Relaxed structures from a DFT study of a C vacancy near the interface of nitrided SiO2 on the polar faces of 4H-SiC

They can include metastable forms and reference structures, such as a clean host or a free molecule. Learned potentials proposed many of the starting structures, and made any amorphous part.

A periodic cell (C165H6N26O124Si244, charge -2), relaxed in HSE06:
565
Lattice="10.6704 11.089 0 -11.524 11.089 0 -0.4669 -0.38 26.8402" pbc="T T T"
C -3.537 11.793 0.551
C 7.564 11.789 0.561
C 3.289 7.293 0.706
C 0.204 7.946 0.694
C -9.493 13.152 0.735
C 1.604 13.155 0.723
C 2.861 18.385 0.708
C -0.222 19.038 0.696
C -0.967 2.939 0.824
C -4.762 6.522 0.769
C -1.395 14.033 0.813
C -5.189 17.61 0.769
C 1.214 5.061 0.886
N -2.727 8.788 0.904
N 8.374 8.788 0.913
N -5.695 9.569 0.892
N 5.407 9.566 0.89
N -0.555 10.972 0.907
N 10.545 10.972 0.923
N -6.52 12.469 0.948
N 4.582 12.469 0.941
C 0.788 16.156 0.876
N -1.85 5.826 1.028
N -8.648 10.252 0.966
N 2.451 10.251 0.954
N -4.431 14.701 0.991
N 6.669 14.701 0.991
N -7.331 15.376 0.998
N 3.768 15.38 0.99
N -2.277 16.918 1.028
Si -6.072 7.859 1.311
Si 5.025 7.857 1.313
Si 1.992 8.552 1.347
Si -1.054 9.29 1.312
Si -3.996 10.009 1.276
Si 7.103 10.007 1.283
Si -1.797 12.224 1.32
Si 9.303 12.223 1.335
Si -1.479 20.379 1.322
Si 2.945 5.52 1.45
Si -3.053 7.079 1.425
Si -6.96 10.761 1.391
Si 4.14 10.76 1.384
Si -9.947 11.415 1.387
Si 1.15 11.415 1.371
Si -4.844 12.995 1.37
Si 6.255 12.994 1.371
Si -7.764 13.681 1.392
Si 3.335 13.683 1.38
Si 0.339 14.429 1.435
Si 2.519 16.611 1.444
Si -3.479 18.169 1.429
Si 1.564 19.642 1.354
Si 0.766 3.335 1.45
Si -2.323 4.139 1.457
Si -0.162 6.252 1.488
Si -2.75 15.229 1.453
Si -5.683 15.87 1.461
Si 5.415 15.871 1.457
Si -0.589 17.344 1.486
C -6.107 7.777 3.217
C 4.99 7.778 3.219
C 1.991 8.499 3.235
C -0.976 9.24 3.213
C -3.971 10.033 3.196
C 7.127 10.032 3.203
C 1.148 11.473 3.249
C -1.848 12.225 3.211
C 9.256 12.224 3.232
C 1.563 19.59 3.245
C -1.401 20.331 3.228
C 0.746 3.336 3.311
C -2.267 4.09 3.316
C 2.881 5.569 3.312
C -0.122 6.29 3.332
C -3.122 7.06 3.292
C -6.958 10.737 3.27
C 4.141 10.736 3.26
C -9.947 11.471 3.269
C -4.816 12.949 3.255
C 6.284 12.947 3.253
C -7.813 13.684 3.28
C 3.287 13.687 3.263
C 0.319 14.433 3.291
C -2.695 15.181 3.312
C -5.67 15.923 3.321
C 5.429 15.923 3.315
C 2.455 16.659 3.305
C -0.549 17.383 3.331
C -3.549 18.15 3.297
Si 0.298 1.608 3.904
Si 2.453 3.836 3.934
Si -0.551 4.564 3.94
Si -3.542 5.332 3.939
Si 4.58 6.07 3.929
Si 1.588 6.792 3.925
Si -1.41 7.541 3.917
Si -4.4 8.302 3.877
Si 6.694 8.303 3.884
Si -7.39 9.009 3.883
Si 3.704 9.012 3.883
Si 0.718 9.741 3.875
Si -2.261 10.49 3.854
Si 8.833 10.489 3.867
Si -5.248 11.233 3.895
Si 5.846 11.233 3.896
Si -8.238 11.963 3.912
Si 2.86 11.965 3.893
Si -0.136 12.705 3.874
Si -3.12 13.445 3.9
Si 7.978 13.444 3.907
Si -6.098 14.183 3.917
Si 5.001 14.182 3.909
Si 2.026 14.922 3.92
Si -0.978 15.655 3.932
Si -3.969 16.421 3.941
Si 4.155 17.155 3.922
Si 1.162 17.879 3.924
Si -1.838 18.631 3.924
Si 0.292 20.83 3.892
C -0.146 12.715 5.739
C 0.299 1.609 5.789
C 2.447 3.842 5.812
C -0.549 4.571 5.812
C -3.541 5.327 5.812
C 4.577 6.072 5.81
C 1.583 6.798 5.805
C -1.413 7.537 5.794
C -4.404 8.285 5.778
C 6.687 8.288 5.786
C -7.389 9.007 5.783
C 3.702 9.013 5.783
C 0.718 9.741 5.755
C -2.264 10.481 5.751
C 8.829 10.481 5.768
C -5.25 11.23 5.789
C 5.844 11.232 5.787
C -8.235 11.967 5.8
C 2.86 11.972 5.769
C -3.118 13.444 5.784
C 7.985 13.441 5.792
C -6.093 14.187 5.8
C 5.01 14.187 5.787
C 2.02 14.927 5.794
C -0.979 15.665 5.802
C -3.97 16.417 5.814
C 4.153 17.154 5.802
C 1.159 17.882 5.806
C -1.841 18.629 5.804
C 0.296 20.827 5.784
Si 1.135 11.48 6.349
Si 0.735 3.339 6.421
Si -2.265 4.085 6.417
Si 2.871 5.577 6.434
Si -0.13 6.309 6.421
Si -3.118 7.052 6.429
Si -6.103 7.785 6.427
Si 4.982 7.797 6.44
Si 1.996 8.528 6.436
Si -0.98 9.258 6.412
Si -3.966 10.001 6.414
Si 7.116 10.004 6.425
Si -6.956 10.732 6.422
Si 4.128 10.742 6.426
Si -9.944 11.461 6.409
Si -1.835 12.202 6.389
Si 9.26 12.2 6.405
Si -4.816 12.952 6.426
Si 6.278 12.951 6.427
Si -7.797 13.696 6.424
Si 3.305 13.691 6.408
Si 0.306 14.425 6.402
Si -2.691 15.174 6.413
Si -5.675 15.92 6.436
Si 5.425 15.912 6.432
Si 2.448 16.65 6.424
Si -0.557 17.394 6.42
Si -3.552 18.143 6.432
Si 1.579 19.603 6.432
Si -1.413 20.349 6.424
C 1.111 11.503 8.168
C -1.408 1.102 8.278
C 0.738 3.337 8.296
C -2.268 4.088 8.282
C -5.248 4.821 8.315
C 2.873 5.583 8.31
C -0.136 6.308 8.29
C -3.115 7.045 8.316
C -6.104 7.778 8.313
C 4.976 7.795 8.327
C -9.093 8.511 8.323
C 1.985 8.531 8.318
C -0.979 9.253 8.289
C -3.968 9.995 8.301
C 7.107 10 8.316
C -6.956 10.729 8.313
C 4.12 10.75 8.307
C -9.939 11.453 8.283
C -1.836 12.192 8.257
C -4.815 12.953 8.309
C 6.282 12.955 8.309
C -7.789 13.7 8.297
C 3.32 13.698 8.268
C 0.31 14.431 8.27
C -2.694 15.176 8.28
C -5.678 15.919 8.318
C 2.451 16.65 8.295
C -0.561 17.397 8.29
C -3.551 18.137 8.319
C -1.412 20.349 8.312
Si -1.003 2.837 8.87
Si -3.963 3.592 8.945
Si 1.161 5.103 8.898
Si -1.828 5.803 8.941
Si -4.822 6.545 8.949
Si -2.676 8.774 8.946
Si 8.396 8.778 8.948
Si -5.671 9.496 8.948
Si 2.351 10.312 8.929
Si -11.641 10.982 8.938
Si -0.532 10.979 8.921
Si -3.522 11.718 8.937
Si 7.555 11.721 8.944
Si -6.521 12.46 8.942
Si -9.486 13.168 8.89
Si 1.62 13.164 8.862
Si -1.418 13.917 8.862
Si -4.39 14.685 8.938
Si 0.736 16.171 8.893
Si -2.258 16.892 8.934
Si 4.14 4.343 8.958
Si 6.257 6.562 8.956
Si -7.81 7.274 8.958
Si 3.26 7.321 8.983
Si 0.287 8.024 8.972
Si 5.378 9.523 8.973
Si -8.665 10.234 8.957
Si 4.57 12.463 8.958
Si 3.716 15.407 8.955
Si -0.138 19.107 8.953
C -1.003 2.827 10.715
C -9.467 13.149 10.747
C 1.686 13.061 10.691
C -1.407 13.897 10.704
C 0.747 16.152 10.748
C -3.941 3.605 10.835
C 1.165 5.099 10.755
C -1.833 5.781 10.836
C -4.82 6.541 10.84
C 6.254 6.566 10.847
C -2.682 8.77 10.836
C 8.393 8.785 10.837
C -5.677 9.484 10.844
C -0.437 10.929 10.79
C -11.625 10.983 10.838
C -3.491 11.713 10.828
C 7.571 11.724 10.837
C -6.516 12.457 10.832
C 4.629 12.512 10.845
C -4.375 14.688 10.826
C -2.253 16.881 10.828
C 4.143 4.349 10.861
C -7.817 7.264 10.859
C 3.229 7.34 10.887
C 0.224 7.954 10.871
C 5.338 9.533 10.873
C -8.668 10.223 10.863
C 3.725 15.411 10.86
C -0.149 19.092 10.855
Si 0.742 3.329 11.142
Si 1.678 10.965 11.142
Si 0.369 14.315 11.129
Si -1.381 1.135 11.434
Si -2.226 4.058 11.438
Si -3.101 7.043 11.437
Si -3.96 9.997 11.448
Si -1.702 12.18 11.422
Si -4.791 12.953 11.431
Si -2.63 15.128 11.424
Si -3.541 18.134 11.432
Si -5.231 4.815 11.476
Si 2.83 5.58 11.498
Si -0.134 6.253 11.498
Si -6.108 7.747 11.487
Si 4.944 7.791 11.506
Si -9.112 8.485 11.48
Si -0.958 9.281 11.472
Si 7.079 10.014 11.463
Si -6.948 10.725 11.455
Si -9.926 11.477 11.499
Si 6.298 12.976 11.454
Si -7.808 13.697 11.458
Si 3.272 13.66 11.463
Si -5.655 15.919 11.476
Si 2.42 16.611 11.483
Si -0.538 17.334 11.477
Si -1.412 20.359 11.469
Si 1.854 8.571 11.584
Si 4.055 10.856 11.557
C 0.744 3.316 12.864
C 0.345 14.364 12.854
C -1.355 1.16 13.329
C -3.09 7.047 13.303
C -3.974 10.003 13.335
C -6.95 10.705 13.345
C -1.758 12.236 13.321
C -4.819 12.964 13.299
C 6.279 12.968 13.329
C -2.6 15.122 13.336
C -3.518 18.137 13.295
C -2.183 4.039 13.355
C -5.185 4.823 13.387
C 2.829 5.492 13.435
C -6.121 7.714 13.407
C 4.966 7.72 13.427
C -9.123 8.473 13.365
C -0.967 9.298 13.402
C 7.12 10.004 13.35
C -7.822 13.693 13.364
C 3.273 13.677 13.393
C -5.607 15.914 13.389
C 2.407 16.579 13.418
C -0.545 17.32 13.424
C -1.401 20.387 13.376
C -0.127 6.228 13.455
C 1.952 8.442 13.472
C 4.165 10.713 13.459
C -9.921 11.495 13.484
C 1.191 11.472 13.765
Si 0.369 1.828 13.884
Si -2.672 2.35 13.928
Si 2.222 3.727 13.875
Si -0.365 4.368 13.894
Si -3.429 5.319 13.917
Si -7.405 8.973 13.915
Si -2.266 10.543 13.938
Si 8.818 10.542 13.934
Si -5.253 11.242 13.93
Si -0.001 12.866 13.899
Si -3.077 13.422 13.895
Si 1.8 14.801 13.881
Si -0.769 15.432 13.866
Si -3.839 16.402 13.905
Si -1.833 18.652 13.938
Si -6.54 5.95 14.042
Si 4.559 5.959 14.048
Si -1.408 7.573 13.963
Si -4.387 8.259 13.958
Si 6.702 8.255 13.965
Si 3.674 8.977 13.973
Si 5.847 11.244 13.983
Si -8.178 11.97 13.992
Si -6.083 14.207 13.976
Si 5.001 14.205 13.989
Si 1.564 6.706 14.117
Si -10.371 9.732 14.054
Si 0.733 9.754 14.145
Si 2.898 11.956 14.104
Si 1.146 17.799 14.065
C 0.748 3.28 15.175
C 0.312 14.41 15.167
H 6.731 8.245 15.446
H -4.382 8.255 15.439
O -3.151 5.428 15.537
O -7.606 8.932 15.539
O -3.119 13.271 15.539
O -3.546 16.526 15.522
O -2.636 2.188 15.571
O 3.493 8.879 15.604
O -2.545 10.727 15.575
O 8.607 10.729 15.576
O -7.876 12.053 15.618
O 4.565 5.667 15.692
N -1.588 7.732 15.685
N -5.216 11.498 15.677
N 5.95 11.516 15.726
O 3.298 12.098 15.719
N -6.14 14.185 15.743
O 4.13 16.764 15.689
N -1.997 18.849 15.657
N 5.012 14.213 15.758
N 0.318 20.51 15.804
N 1.623 6.714 15.906
N 0.731 9.343 15.894
N 1.207 17.875 15.851
Si -3.59 11.843 16.165
Si 7.568 11.845 16.197
H 0.734 3.248 16.262
Si -8.962 8.426 16.266
Si 2.126 8.364 16.311
Si -6.458 12.548 16.274
Si 4.72 12.582 16.323
H 0.289 14.415 16.256
Si -2.108 6.278 16.43
Si -2.52 17.396 16.414
O -0.754 5.382 16.72
Si -0.619 8.706 16.739
Si -6.502 15.574 16.719
Si 4.598 15.586 16.723
O -1.158 16.525 16.717
Si -1.032 19.853 16.683
Si 0.594 6.193 17.205
Si 0.193 17.338 17.166
O -4.989 5.183 17.732
O -3.604 11.973 17.748
O -5.391 16.248 17.708
O -3.293 17.85 17.732
O -0.381 18.767 17.715
O -2.865 6.73 17.759
O -0.009 7.6 17.777
O 2.58 8.333 17.848
O -8.501 8.421 17.797
O 7.584 11.948 17.782
O -7.591 15.012 17.831
O 3.503 15.011 17.825
O -1.725 20.769 17.827
O -1.344 9.629 17.864
O -6.622 12.596 17.894
O 4.604 12.654 17.949
Si -4.216 6.344 18.53
Si -4.635 17.426 18.503
O 1.141 5.596 18.642
O 0.739 16.746 18.605
O -5.116 7.683 18.697
O 5.975 7.662 18.683
Si -7.531 13.663 18.734
Si 3.61 13.675 18.746
O 0.254 0.66 18.847
O -0.102 11.697 18.791
O 2.149 13.015 18.928
O -9.019 13.069 18.936
Si -1.071 10.46 19.21
Si -3.881 11.489 19.247
Si -1.511 21.542 19.22
Si -8.625 8.859 19.325
O -5.033 10.343 19.307
O 6.03 10.327 19.285
O -9.045 10.419 19.344
Si 7.214 11.443 19.258
Si 2.477 8.8 19.365
O 2.092 10.368 19.39
Si 1.333 11.788 19.536
Si -9.812 11.828 19.552
Si 5.546 8.827 19.72
Si -5.55 8.853 19.724
O 8.565 10.769 19.795
O -2.49 10.901 19.774
O -4.071 16.897 19.918
O -3.666 5.814 19.951
Si 0.673 6.348 20.037
O 3.963 8.738 19.992
O -7.143 8.808 19.954
Si 0.265 17.472 20.012
O -0.963 6.199 20.148
O 1.437 7.8 20.12
O -4.121 12.827 20.118
O 7.001 12.776 20.145
O -1.372 17.301 20.122
O 1.022 18.928 20.075
O -6.929 13.856 20.216
O 4.176 13.91 20.237
O -0.382 9.821 20.573
O -0.79 20.902 20.567
Si -2.713 16.605 20.741
O -2.178 3.864 20.834
Si -2.3 5.493 20.754
O -2.602 14.977 20.858
O -4.894 8.473 21.143
O 6.248 8.468 21.124
O 1.011 11.956 21.132
O -10.09 11.955 21.158
Si -3.175 2.683 21.329
Si -3.621 13.798 21.321
O 1.174 5.632 21.411
O 0.766 16.77 21.392
Si -6.409 13.696 21.731
Si 4.701 13.703 21.743
Si -10.877 10.687 21.824
Si 0.215 10.704 21.816
O -4.995 14.476 21.87
O 6.129 14.454 21.888
O -2.532 6.063 22.24
O -3.45 10.399 22.15
O 7.614 10.423 22.183
O -6.082 12.165 22.169
O 5.003 12.162 22.164
O -2.956 17.212 22.212
O -2.444 1.834 22.503
Si -4.467 9.205 22.496
Si 6.616 9.206 22.492
O -2.909 12.925 22.487
O -0.56 0.063 22.767
O -9.829 9.93 22.802
O 1.259 9.944 22.799
O -0.984 11.196 22.759
O -7.541 14.204 22.752
O 3.582 14.215 22.773
Si 1.282 5.767 23.009
Si -2.547 11.429 22.991
Si 8.557 11.421 23.013
Si 0.867 16.874 22.994
O 5.32 9.808 23.237
O -5.734 9.826 23.274
O -3.742 8.135 23.416
O 7.335 8.149 23.433
Si -3.366 6.583 23.496
O 2.325 6.912 23.459
Si -6.224 11.332 23.548
Si 4.865 11.32 23.538
O 1.417 15.461 23.517
Si -3.789 17.69 23.487
O 1.91 18.012 23.462
O 1.838 4.364 23.554
O -4.707 5.699 23.691
O -5.116 16.787 23.689
O -0.101 6.103 23.761
O -0.516 17.201 23.752
O -7.783 11.298 23.881
O 3.311 11.303 23.893
Si 3.192 3.658 24.04
Si 2.761 14.759 24.038
Si -9.058 10.367 24.163
Si 2.035 10.368 24.161
O -2.906 11.112 24.555
O 8.22 11.106 24.582
O -6.517 7.327 24.681
O 4.577 7.313 24.661
O 4.208 4.677 24.776
Si -5.813 5.874 24.843
Si 5.293 5.867 24.835
O -2.463 6.53 24.814
Si -8.111 7.53 24.801
Si 2.984 7.523 24.792
O 5.737 11.937 24.776
O -5.378 11.971 24.79
O 3.757 15.787 24.788
O -2.876 17.633 24.798
O -8.543 9.06 24.932
O 2.551 9.054 24.919
Si -0.978 6.044 25.118
O -10.005 11.237 25.13
O 1.087 11.237 25.128
O -8.868 13.626 25.076
O 2.216 13.639 25.067
Si -1.395 17.143 25.11
O -0.043 2.172 25.236
O -0.474 13.266 25.225
O -2.816 2.358 25.369
O -3.242 13.455 25.358
O -1.126 4.467 25.491
Si 7.189 11.945 25.528
Si -3.915 11.957 25.519
O -1.551 15.566 25.482
Si 1.433 1.662 25.7
Si 1.001 12.754 25.692
Si -1.786 14.006 25.841
Si -1.359 2.909 25.85
O 2.554 6.717 26.139
O -0.299 7.138 26.141
O 2.118 17.813 26.142
O -0.725 18.236 26.14
O -4.999 5.888 26.226
O -5.426 16.982 26.225
H 0.789 4.685 26.637
H 0.364 15.79 26.628
